Crystal	System	Method	Remark	Result
O_P-doped InAlP2 (P-4m2) at 1.56% site fraction, 3.4×10²⁰ O/cm³	atomically ordered alloy, neutral dopants on a regular lattice, r2SCAN cell of the dopant-free crystal, SOC off	TASK on r2SCAN geometries	not checked against measurements; other states lie between the host-like edges; the band edge that is followed isn't the host's outermost in this method	theoretical Eg(doped) − Eg(undoped), taken between host-like band edges 0.056 eV
gaseous CrO2Me2	name: dimethyldioxochromium	binary-encounter-Bethe (BEB) theory on G0W0 levels//ωB97X-D3(BJ)	not checked against measurements	electron-impact total ionization cross section (TICS) at 100 eV 12.7 Å²; electron-impact total ionization cross section (TICS) at 200 eV 10.7 Å²; electron-impact total ionization cross section (TICS) at 500 eV 6.61 Å²; electron-impact total ionization cross section (TICS) at 1000 eV 4.09 Å²